Calculated properties

compound	case	theory	remark	result
low-density non-crystalline InGaZnO4 (mass density 5.53 g/cm³)	In atom (bonded to 6 O at 2.15 to 2.25 Å), defect-free, melt-quenched sample 2	LAK on r2SCAN geometries	such values missed their lab check, which had only other elements; a learned potential made the glass; the sign means little, as η is near 1	C_Q(¹¹⁵In) -123 MHz
O-deficient site (V_O) with 2 H added, close to the a-HfO2/a-SiO2 interface	a-HfO2 side of interface 1, d = 0.3 Å	HISS	one site in one model; a lower structure may be missing; the passivant doesn't stay bonded at the defect; a nearby site is lower; a lower state of another sort isn't counted; an unsure charge correction; not checked against measurements	binding energy against dissociation into 2 free H atoms (positive = bound), at EF = EV of amorphous HfO2 10.26 eV
NiAs-type platinum monobismuthide	r2SCAN-relaxed structure	PBEsol	-	resistivity–mean free path product for transport along a, constant-λ approximation 8.94 ×10⁻¹⁶ Ω m²; resistivity–mean free path product for transport along c, constant-λ approximation 12.4 ×10⁻¹⁶ Ω m²; ratio λ/⟨σ⟩ of mean free path to direction-averaged conductivity (constant λ) 9.86 ×10⁻¹⁶ Ω m²
gaseous NbCl4⁻	triplet, anion of: niobium tetrachloride	ωB97X-D3(BJ)	-	energy of zero-point vibrations 0.112 eV; smallest harmonic wavenumber 61 cm⁻¹; maximum harmonic vibrational wavenumber 364 cm⁻¹
Ti self-adatom on Ti(0001)	-	RPBE	the same calculation in r2SCAN+rVV10 missed its lab check on metal adatoms	atomic adsorption energy with respect to the isolated atom (negative means binding) -4.108 eV
otherwise H-covered 4H-SiC(11-20)	reaction Br* + H* → HBr(g) (recombinative desorption) at two bonded surface atoms (Si-Br and C-H), A = 1.07 nm² per surface cell	r2SCAN+rVV10	the saddle may be that of another motion	transition-state interatomic distance of the Br–H bond made in the reaction 1.42 Å; d(C–H) at the TS (bond cleaved) 3.97 Å; d(Si–Br) at the TS (bond cleaved) 3.04 Å; lower bound on ν_imag at the transition state 162 cm⁻¹
amorphous In-Ga-O with In:Ga = 1:5	In atom (bonded to 6 O; 3.26 Å from the defect) at interstitial H (charge -1; as H on metal; nearest metals Ga at 1.7 Å, Ga at 1.8 Å, Ga at 2.3 Å, Ga at 2.8 Å and In at 3.3 Å)	LAK on r2SCAN geometries	such values missed their lab check, which had only other elements; a learned potential made the glass; usually not the lowest form at this charge	C_Q(¹¹⁵In) -243 MHz
the gas-phase reaction TaCl2(OiPr)3 → TaCl2(OiPr)2 + OiPr	-	CCSD(T)//PBE0-D3(BJ)	not checked against measurements	BDE_298 447.2 kJ/mol
Cu_3/1T-SnS2 (monolayer)	unreacted on the surface	PBEsol	the same calculation in r2SCAN+rVV10 missed its lab check; a much lower form may have been missed; rests on an intact structure that is metastable against reacting with the surface	energy of the heaped or upright form less the flat-lying form -0.47 eV
hydroxylated m-ZrO2(-111), bridging OH coverage 4.5 nm⁻²	full inhibitor layer of butylphosphonic acid (bound by BuPO3H2 + OH* → PC4H10O3* + H2O), supercell area 1.33 nm², surface density 4.5 molecules per nm²	r2SCAN+rVV10	some protons have moved	covered area fraction (van der Waals spheres) 0.98; maximum opening diameter 0.8 Å; mean vertical distance from the surface to the molecules' topmost atoms 6.8 Å
low quartz (silicon dioxide)	complex formed by Hf at the Si position and an O self-interstitial, charge -1, spin 1/2, about C1 symmetry, nucleus: Si with 5 O at 1.65 to 1.79 Å, 1.79 Å from the atom with the most spin	PBEsol on HSE06 geometries	the isotropic part lacks core polarization	isotropic hyperfine constant a(²⁹Si) 31.4 MHz; anisotropic HF interaction constant b for ²⁹Si (defined by A∥ = a + 2b) -1.00 MHz
native oxide of Co metal (wurtzite CoO(0001) model, 5.7 bridging OH groups per nm²)	reaction [C6H5N]H* + HfCl4 → [C6H5N]HfCl3* + HCl at a full inhibitor layer of aniline (bound by aniline + OH* → C6H6N* + H2O; 3.6 per nm²), supercell area 1.40 nm², p_gas = 10 Pa	transition-state theory on optB88-vdW//r2SCAN+rVV10	not checked against measurements; from a constrained structure, not a true saddle; the products lie above the transition state; this method nearly closes the oxide's gap; with estimated vibrations	common logarithm of the forward reaction rate coefficient (per second, from the adsorbed state) at 250 °C -21.7
OH-terminated amorphous HfO2 (6.7 OH nm⁻²)	dichlorobis(cyclopentadienyl)hafnium adsorbed on a full inhibitor layer of acetic acid (bound by AcOH + OH* → C2H3O2* + H2O; 6.7 per nm²), less one molecule per cell,, A = 1.19 nm² per cell	rev-vdW-DF2//r2SCAN+rVV10	not checked against measurements; a better pose may have been missed; one patch of a glass that a learned potential made	ΔE_ads for the molecularly adsorbed state (negative = stable) -0.68 eV
Al(CH3)2(a) → Al(CH3)(a) + CH3(a) on the rhodium (211) surface	-	RPBE//rev-vdW-DF2	this method puts whole depositions too far uphill	reaction energy E_rxn, non-interacting separate adsorbates -0.81 eV
Pca21-phase HfO2 with tin on 6.25% of its cation sites and charge-uncompensated vacancies on 3.12% of its O sites	fully relaxed, one Hf30Sn2O62 special quasirandom structure (SQS), single-domain, x_1 along the long axis and x_3 along P, with P referenced to fluorite	HSE06	not checked against measurements	piezoelectric tensor element e33 -1.16 C m⁻²; piezoelectric tensor element e31 -1.97 C m⁻²; piezoelectric tensor element e32 -1.55 C m⁻²; piezoelectric tensor element e15 -0.42 C m⁻²; piezoelectric tensor element e24 0.45 C m⁻²
gas-phase DI channel e⁻ + ZrFCl2 → 2e⁻ + ZrFCl⁺ + Cl	-	CCSD(T)//ωB97X-D3(BJ)	not checked against measurements	thermochemical reaction threshold ΔE(0 K) 12.59 eV
pair of neutral Kr and Rh atoms in vacuum	minimum-energy electronic state among those found	scalar-relativistic r2SCAN	-	energy of the second-lowest electron configuration found relative to the lowest at r = 2.8 Å 0.10 eV; energy of the second-lowest electron configuration found relative to the lowest at r = 3 Å 0.07 eV
reaction SiN(CH3)2* → N(CH3)2* + Si* on Si-terminated TiSi(210) (axes b < c < a)	-	RPBE//rev-vdW-DF2	-	transition-state energy relative to the adsorbed reactant 0.79 eV
In-Ga-Zn oxide (amorphous, 2:1:2 metal atomic ratio)	In atom (bonded to 6 O; 2.87 Å from the defect) at interstitial H (charge +1; as a hydroxyl; nearest metals In at 2.5 Å, Ga at 2.7 Å, In at 2.7 Å, In at 2.9 Å and Ga at 2.9 Å)	r2SCAN	such values missed their lab check, which had only other elements; a learned potential made the glass	C_Q(¹¹⁵In) -186 MHz; asymmetry parameter of the nuclear quadrupole interaction 0.46
splitting of surface-bound CH3OH into surface-bound CH2OH and one H adatom on Mo(110) with C6H5C2H5 preadsorbed at an areal density of 1.7 nm⁻²	1.75 nm² cell, PhEt: ethylbenzene	harmonic transition-state theory on optB88-vdW//rev-vdW-DF2	the same calculation in rev-vdW-DF2 missed its lab check on clean surfaces' barriers; the search may have missed a lower arrangement of the layer	log10 k_fwd (s⁻¹) at 200 °C 6.1; log10 k_fwd (s⁻¹) at 300 °C 7.1; log10 k_fwd (s⁻¹) at 400 °C 7.8; base-10 logarithm of the per-site reverse rate constant in s⁻¹ at 300 °C and unit coverages 2.0
Ba-substituted polar orthorhombic HfO2 with Ba on 3.12% of cation sites and 1.56% of the O sites vacant to compensate it	0% biaxial strain relative to the polar phase's (001) plane, lowest-energy orientation for this phase, one Hf31BaO63 SQS cell	r2SCAN+rVV10	not checked against measurements	min(apc, bpc, cpc) 5.019 Å; intermediate edge length of the pseudocubic cell 5.071 Å; longest pseudocubic axis 5.253 Å
silicon	substitutional Mn atom, charge 0, spin 3/2, about C3v symmetry, nucleus: Mn with 4 Si at 2.42 to 2.48 Å, part of the defect and with the most spin	HSE06	transition-metal guests' couplings missed their lab check; may be spin-contaminated; the orbital term is left out, and may be large	⁵⁵Mn Fermi contact parameter -44.0 MHz; A_aniso(⁵⁵Mn) (A∥ = A_iso + 2A_aniso) 15.9 MHz
amorphous In-Ga-Zn oxide (In:Ga:Zn = 5:1:6)	O atom (bonded to 3 In and 1 Zn; 3.50 Å from the defect) at interstitial H (charge +1; as a hydroxyl; nearest metals In at 2.5 Å, In at 2.7 Å, In at 2.7 Å, Zn at 2.8 Å and Zn at 3.0 Å)	LAK on r2SCAN geometries	such values missed their lab check; a learned potential made the glass	¹⁷O C_Q 2.11 MHz
Ge-doped GaAs (F-43m, 6.25% of Ga sites substituted, 1.4×10²¹ cm⁻³)	neutral dopants on a regular lattice, r2SCAN cell of the dopant-free crystal, SOC off	TASK on r2SCAN geometries	the same calculation in HSE06 missed its lab check	optical band gap widening of the undoped host with the same number of electrons in the rigid-band model 0.910 eV; optical effective mass of the undoped host in the rigid-band approximation at the same electron concentration 0.239 m0; unscreened ħω_p (undoped host, rigid bands, same electron concentration) 2.82 eV